Calculated properties

Experiment gives GaAs (F-43m) a longitudinal speed of sound of 5150 m/s, a transverse speed of sound of 3.35 km/s (300 K) and a Debye temperature of 360 K (300 K). With PBE, we obtain for wurtzite gallium monoarsenide (P63mc) a longitudinal speed of sound in a polycrystal of 4.717 km/s, a transverse speed of sound in a polycrystal of 2.801 km/s and an elastic Debye temperature of 321.4 K. Calculations on NaBiHf2O6 (Fm-3m) with SevenNet-l3i5 (machine-learned potential) yield a longitudinal speed of sound in a polycrystal of 5.726 km/s, a transverse speed of sound in a polycrystal of 3.019 km/s and an elastic Debye temperature of 418.1 K. Calculations on InGaSb2 (F-43m) with PET-MAD-S 1.6 (machine-learned potential) yield a longitudinal speed of sound in a polycrystal of 3.688 km/s, a transverse speed of sound in a polycrystal of 2.065 km/s and an elastic Debye temperature of 215.5 K. Calculations on Ru2FeV (Fm-3m) with PET-OMat-S (machine-learned potential) yield a longitudinal speed of sound in a polycrystal of 5.932 km/s, a transverse speed of sound in a polycrystal of 3.180 km/s and an elastic Debye temperature of 444.8 K. With MACE-MPA-0 (machine-learned potential), we obtain for HfCoSi (F-43m) a longitudinal speed of sound in a polycrystal of 5.523 km/s, a transverse speed of sound in a polycrystal of 2.796 km/s and an elastic Debye temperature of 371.0 K. Experimentally, unstrained NbC (NaCl type, Fm-3m) has a Debye temperature of 761 K (calorimetric). With PET-OMAD-S (machine-learned potential), we obtain for NbC (columbium carbide) (Fm-3m) (at the lattice parameters of VC) a longitudinal speed of sound in a polycrystal of 10.63 km/s, a transverse speed of sound in a polycrystal of 5.240 km/s and an elastic Debye temperature of 851.0 K. With PBE, we obtain for RuGe (Pm-3m) (at the lattice parameters of RuSi) a longitudinal speed of sound in a polycrystal of 6.586 km/s, a transverse speed of sound in a polycrystal of 3.226 km/s and an elastic Debye temperature of 463.0 K. Calculations on half-Heusler VNiSb with PBEsol yield a longitudinal speed of sound in a polycrystal of 5.175 km/s, a transverse speed of sound in a polycrystal of 2.590 km/s and an elastic Debye temperature of 340.5 K. Calculations on MoZn3 (Pm-3m) (at the lattice parameters of TiZn3) with SevenNet-l3i5 (machine-learned potential) yield a longitudinal speed of sound in a polycrystal of 4.483 km/s, a transverse speed of sound in a polycrystal of 1.932 km/s and an elastic Debye temperature of 262.8 K. Calculations on Hg4SeTe3 (P-43m) with PBE yield a longitudinal speed of sound in a polycrystal of 2.653 km/s, a transverse speed of sound in a polycrystal of 1.291 km/s and an elastic Debye temperature of 131.6 K. With SevenNet-0 (machine-learned potential), we obtain for pyrochlore Lu2Zr2O7 a longitudinal speed of sound in a polycrystal of 6.181 km/s, a transverse speed of sound in a polycrystal of 3.348 km/s and an elastic Debye temperature of 473.0 K. Experimentally, SnS (Pnma) has a longitudinal speed of sound of 3715 m/s (ultrasonic pulse echo) and a transverse speed of sound of 1701 m/s (ultrasonic pulse echo). Experimentally, SnS (phase not stated) has a Debye temperature of 270 K (80 K). With PBEsol, we obtain for rock-salt stannous sulfide a longitudinal speed of sound in a polycrystal of 4.462 km/s, a transverse speed of sound in a polycrystal of 2.518 km/s and an elastic Debye temperature of 290.8 K.